First-principles data

The (11-20) surface of PtGa (P63/mmc) was studied in r2SCAN, where its work function equals 4.57 eV. Within r2SCAN, monoclinic Y2AlGe(111) surface (P21/m) is found to have a work function of 3.73 eV. Within r2SCAN, rhombohedral LuHf2Os6(10-17) surface (R-3m) is found to have a work function of 4.31 eV. orthorhombic TaWCN(100) surface (Pmm2) was studied in r2SCAN, where its work function equals 5.00 eV. orthorhombic Fe5Co4Si(151) surface (Cmmm) was studied in r2SCAN, where its work function equals 4.86 eV. Within r2SCAN, orthorhombic Ca2ScO3(010) surface (Immm) is found to have a work function of 3.03 eV. Within r2SCAN, the (110) surface of Mg2Zn (Ibam) is found to have a work function of 3.69 eV. The (113) surface of Fe3Ni (Cmmm) was studied in r2SCAN, where its work function equals 4.61 eV. triclinic MoAs2Se(101) surface (P-1) was studied in r²SCAN+rVV10, where its work function equals 4.72 eV. Within r2SCAN, orthorhombic PtGeO4(100) surface (Cmmm) is found to have a work function of 6.69 eV. cubic Zr3Sn(111) surface (Pm-3m) was studied in r2SCAN, where its work function equals 4.08 eV. The (100) surface of Nb4SiS4 (I4/mcm) was studied in PBEsol, where its work function equals 5.43 eV.